Relaxed structures from a DFT study of Al(CH3)2Cl adsorbed on Al-terminated θ-CuAl2(001) precovered with 10.9 N per nm²

They can include metastable forms and reference structures, such as a clean host or a free molecule. Learned potentials proposed many of the starting structures, and made any amorphous part.

A slab (Al64Cu24N16), relaxed in rev-vdW-DF2 with the first 48 atoms held:
104
Lattice="12.0884 0 0 0 12.0884 0 0 0 22.5" pbc="T T F"
Al 3.979 0.957 6
Al 10.023 0.957 6
Al 0.957 2.065 6
Al 7.001 2.065 6
Al 5.088 3.979 6
Al 11.132 3.979 6
Al 2.065 5.088 6
Al 8.11 5.088 6
Al 3.979 7.001 6
Al 10.023 7.001 6
Al 0.957 8.11 6
Al 7.001 8.11 6
Al 5.088 10.023 6
Al 11.132 10.023 6
Al 2.065 11.132 6
Al 8.11 11.132 6
Cu 0 0 7.218
Cu 6.044 0 7.218
Cu 3.022 3.022 7.218
Cu 9.066 3.022 7.218
Cu 0 6.044 7.218
Cu 6.044 6.044 7.218
Cu 3.022 9.066 7.218
Cu 9.066 9.066 7.218
Al 2.065 0.957 8.435
Al 8.11 0.957 8.435
Al 5.088 2.065 8.435
Al 11.132 2.065 8.435
Al 0.957 3.979 8.435
Al 7.001 3.979 8.435
Al 3.979 5.088 8.435
Al 10.023 5.088 8.435
Al 2.065 7.001 8.435
Al 8.11 7.001 8.435
Al 5.088 8.11 8.435
Al 11.132 8.11 8.435
Al 0.957 10.023 8.435
Al 7.001 10.023 8.435
Al 3.979 11.132 8.435
Al 10.023 11.132 8.435
Cu 0 0 9.653
Cu 6.044 0 9.653
Cu 3.022 3.022 9.653
Cu 9.066 3.022 9.653
Cu 0 6.044 9.653
Cu 6.044 6.044 9.653
Cu 3.022 9.066 9.653
Cu 9.066 9.066 9.653
Al 3.861 0.865 10.703
Al 9.905 0.864 10.703
Al 5.205 3.887 10.703
Al 11.249 3.887 10.703
Al 3.861 6.909 10.703
Al 9.905 6.909 10.703
Al 5.205 9.931 10.703
Al 11.249 9.931 10.703
Al 1.064 1.952 10.974
Al 7.108 1.952 10.974
Al 1.958 4.974 10.974
Al 8.002 4.974 10.974
Al 1.064 7.997 10.974
Al 7.108 7.997 10.974
Al 1.958 11.018 10.974
Al 8.002 11.018 10.974
Cu 3.263 2.988 12.028
Cu 9.308 2.988 12.028
Cu 5.803 6.01 12.028
Cu 11.847 6.01 12.028
Cu 3.264 9.032 12.028
Cu 9.308 9.032 12.028
Cu 5.803 12.054 12.028
Cu 11.847 12.054 12.028
Al 5.308 1.856 13.936
Al 11.353 1.856 13.936
Al 3.758 4.878 13.935
Al 9.802 4.878 13.935
Al 5.309 7.9 13.935
Al 11.353 7.9 13.936
Al 3.758 10.922 13.935
Al 9.802 10.922 13.935
N 3.735 2.896 14.002
N 9.779 2.896 14.002
N 5.332 5.918 14.002
N 11.376 5.918 14.002
N 3.735 8.94 14.002
N 9.779 8.94 14.002
N 5.332 11.962 14.002
N 11.376 11.962 14.002
Al 2.207 1.772 14.158
Al 8.251 1.772 14.158
Al 0.816 4.794 14.158
Al 6.86 4.793 14.158
Al 2.207 7.816 14.159
Al 8.251 7.816 14.158
Al 0.816 10.838 14.158
Al 6.86 10.838 14.158
N 0.734 2.895 14.327
N 6.778 2.895 14.326
N 2.289 5.917 14.327
N 8.333 5.917 14.326
N 0.734 8.939 14.327
N 6.778 8.939 14.326
N 2.289 11.961 14.326
N 8.333 11.962 14.326

A slab (Al64Cu24N16), relaxed in rev-vdW-DF2 with the first 48 atoms held:
104
Lattice="12.0884 0 0 0 12.0884 0 0 0 22.5" pbc="T T F"
Al 3.979 0.957 6
Al 10.023 0.957 6
Al 0.957 2.065 6
Al 7.001 2.065 6
Al 5.088 3.979 6
Al 11.132 3.979 6
Al 2.065 5.088 6
Al 8.11 5.088 6
Al 3.979 7.001 6
Al 10.023 7.001 6
Al 0.957 8.11 6
Al 7.001 8.11 6
Al 5.088 10.023 6
Al 11.132 10.023 6
Al 2.065 11.132 6
Al 8.11 11.132 6
Cu 0 0 7.218
Cu 6.044 0 7.218
Cu 3.022 3.022 7.218
Cu 9.066 3.022 7.218
Cu 0 6.044 7.218
Cu 6.044 6.044 7.218
Cu 3.022 9.066 7.218
Cu 9.066 9.066 7.218
Al 2.065 0.957 8.435
Al 8.11 0.957 8.435
Al 5.088 2.065 8.435
Al 11.132 2.065 8.435
Al 0.957 3.979 8.435
Al 7.001 3.979 8.435
Al 3.979 5.088 8.435
Al 10.023 5.088 8.435
Al 2.065 7.001 8.435
Al 8.11 7.001 8.435
Al 5.088 8.11 8.435
Al 11.132 8.11 8.435
Al 0.957 10.023 8.435
Al 7.001 10.023 8.435
Al 3.979 11.132 8.435
Al 10.023 11.132 8.435
Cu 0 0 9.653
Cu 6.044 0 9.653
Cu 3.022 3.022 9.653
Cu 9.066 3.022 9.653
Cu 0 6.044 9.653
Cu 6.044 6.044 9.653
Cu 3.022 9.066 9.653
Cu 9.066 9.066 9.653
Al 3.859 0.865 10.702
Al 9.904 0.865 10.702
Al 5.206 3.885 10.703
Al 11.251 3.886 10.703
Al 3.861 6.91 10.703
Al 9.904 6.909 10.703
Al 5.205 9.931 10.704
Al 11.248 9.931 10.703
Al 1.065 1.952 10.974
Al 7.109 1.951 10.973
Al 1.958 4.975 10.973
Al 8.002 4.975 10.972
Al 1.063 7.997 10.973
Al 7.108 7.996 10.973
Al 1.957 11.018 10.973
Al 8.001 11.018 10.971
Cu 3.263 2.989 12.028
Cu 9.307 2.99 12.028
Cu 5.801 6.01 12.027
Cu 11.846 6.01 12.028
Cu 3.262 9.033 12.028
Cu 9.306 9.034 12.028
Cu 5.799 12.056 12.028
Cu 11.846 12.056 12.028
Al 5.305 1.852 13.935
Al 11.349 1.852 13.934
Al 3.754 4.875 13.933
Al 9.799 4.875 13.935
Al 5.305 7.896 13.935
Al 11.349 7.896 13.935
Al 3.754 10.919 13.935
Al 9.798 10.919 13.931
N 3.731 2.892 14.002
N 9.775 2.892 14.002
N 5.328 5.914 14.001
N 11.372 5.914 14.001
N 3.731 8.936 14.002
N 9.776 8.936 14.001
N 5.327 11.958 14.001
N 11.372 11.958 14.001
Al 2.203 1.768 14.157
Al 8.247 1.768 14.156
Al 0.812 4.79 14.158
Al 6.856 4.79 14.157
Al 2.203 7.812 14.156
Al 8.247 7.812 14.155
Al 0.811 10.834 14.159
Al 6.856 10.834 14.156
N 0.73 2.892 14.325
N 6.774 2.892 14.324
N 2.285 5.914 14.324
N 8.329 5.914 14.324
N 0.73 8.936 14.325
N 6.774 8.936 14.323
N 2.284 11.958 14.326
N 8.329 11.958 14.321

A slab (Al64Cu24N16), relaxed in rev-vdW-DF2 with the first 48 atoms held:
104
Lattice="12.0884 0 0 0 12.0884 0 0 0 22.5" pbc="T T F"
Al 3.979 0.957 6
Al 10.023 0.957 6
Al 0.957 2.065 6
Al 7.001 2.065 6
Al 5.088 3.979 6
Al 11.132 3.979 6
Al 2.065 5.088 6
Al 8.11 5.088 6
Al 3.979 7.001 6
Al 10.023 7.001 6
Al 0.957 8.11 6
Al 7.001 8.11 6
Al 5.088 10.023 6
Al 11.132 10.023 6
Al 2.065 11.132 6
Al 8.11 11.132 6
Cu 0 0 7.218
Cu 6.044 0 7.218
Cu 3.022 3.022 7.218
Cu 9.066 3.022 7.218
Cu 0 6.044 7.218
Cu 6.044 6.044 7.218
Cu 3.022 9.066 7.218
Cu 9.066 9.066 7.218
Al 2.065 0.957 8.435
Al 8.11 0.957 8.435
Al 5.088 2.065 8.435
Al 11.132 2.065 8.435
Al 0.957 3.979 8.435
Al 7.001 3.979 8.435
Al 3.979 5.088 8.435
Al 10.023 5.088 8.435
Al 2.065 7.001 8.435
Al 8.11 7.001 8.435
Al 5.088 8.11 8.435
Al 11.132 8.11 8.435
Al 0.957 10.023 8.435
Al 7.001 10.023 8.435
Al 3.979 11.132 8.435
Al 10.023 11.132 8.435
Cu 0 0 9.653
Cu 6.044 0 9.653
Cu 3.022 3.022 9.653
Cu 9.066 3.022 9.653
Cu 0 6.044 9.653
Cu 6.044 6.044 9.653
Cu 3.022 9.066 9.653
Cu 9.066 9.066 9.653
Al 5.153 3.857 10.713
Al 11.253 3.859 10.666
Al 2.109 5.147 10.684
Al 11.181 9.895 10.72
Al 5.143 9.952 10.702
Al 2.16 11.246 10.697
Al 8.193 11.2 10.722
Al 10.144 0.984 10.941
Al 1.048 1.915 10.941
Al 9.953 6.907 10.864
Al 3.967 7.137 10.883
Al 7.041 8.06 10.861
Al 4.106 1.042 10.972
Al 7.13 1.982 10.979
Al 1.046 8.014 10.963
Al 7.881 5.153 11.285
Cu 2.987 3.142 11.998
Cu 9.285 3.125 12.014
Cu 0.037 5.8 12.038
Cu 9.061 9.176 12.033
Cu 3.051 9.319 12.026
Cu 0.056 11.817 12.037
Cu 6.115 11.843 12.038
Cu 5.564 5.918 12.118
N 7.141 5.303 13.116
Al 3.598 5.363 13.368
Al 7.467 3.64 13.807
Al 7.598 6.877 13.948
Al 7.237 9.742 13.916
Al 1.25 9.769 13.95
Al 10.275 11.307 13.908
N 9.384 3.634 14.017
Al 1.125 3.69 14.014
N 3.039 3.67 13.958
N 0.145 5.291 14.021
Al 10.315 5.254 14.014
Al 4.315 8.097 14.05
N 3.241 9.717 13.994
N 9.225 9.74 13.988
N 0.195 11.336 13.995
Al 4.251 11.308 13.964
N 6.217 11.332 14.02
Al 4.312 2.24 14.113
Al 1.334 0.766 14.172
Al 7.33 0.78 14.176
Al 10.406 2.101 14.234
N 6.264 8.181 14.221
N 3.237 0.713 14.322
N 6.246 2.325 14.287
N 3.001 6.784 14.341
Al 1.166 6.853 14.283
Al 10.394 8.28 14.26
N 9.228 0.67 14.351
N 0.178 2.194 14.412
N 9.393 6.774 14.428
N 0.154 8.366 14.405
